Simulation summary

- Zr3CoRh2Cu3Si6 (F222, No. 22): BEEF-vdW (remark: doubtful: it includes the strain energy of another functional's geometry) formation enthalpy -0.66 eV atom⁻¹
- Ag3Cu7 (P4/mmm, No. 123): PET-MAD-S 1.6 (machine-learned potential) formation enthalpy 0.05 eV atom⁻¹
- NiRu2Si2 (Pmma, No. 51): MACE-MPA-0 (machine-learned potential) formation enthalpy -0.31 eV atom⁻¹
- Mg3ZnAl (C2/m, No. 12): PET-OMat-S (machine-learned potential) formation enthalpy 0.01 eV atom⁻¹
- Ru2CoNi3 (P3m1, No. 156): GGA-PBEsol formation enthalpy 0.12 eV atom⁻¹
- Ca4Mg3 (R-3): BEEF-vdW (remark: doubtful: it includes the strain energy of another functional's geometry) formation enthalpy -0.05 eV atom⁻¹
- Nb3V2N5 (Cm, No. 8): GGA-PBEsol formation enthalpy -1.31 eV atom⁻¹
- V3Co7 (C2/m, No. 12): HSE (remark: doubtful: it includes the strain energy of another functional's geometry) formation enthalpy 0.35 eV atom⁻¹
- Mg3RuPd2Ge3 (P-62m, No. 189): HSE formation enthalpy -0.55 eV atom⁻¹
- SrCaSiGeN2 (Pm, No. 6): PET-OMat-S (machine-learned potential) formation enthalpy -0.70 eV atom⁻¹
- Hf3Cu (P4/mmm): PET-OMat-S (machine-learned potential) formation enthalpy -0.10 eV atom⁻¹
- B3NPAs (Cm, No. 8): r2SCAN+D4 formation enthalpy -0.17 eV atom⁻¹
- YAgSnPbS4 (P2/m, No. 10): BEEF-vdW formation enthalpy -0.94 eV atom⁻¹
- Cu2Au6In (Immm, No. 71): LDA (remark: doubtful: it includes the strain energy of another functional's geometry) formation enthalpy -0.03 eV atom⁻¹
- SnSi7Ge8 (P3m1): r2SCAN-L formation enthalpy 0.06 eV atom⁻¹
- SrCaCo4Ga2B2 (C2): MACE-MPA-0 (machine-learned potential) formation enthalpy -0.16 eV atom⁻¹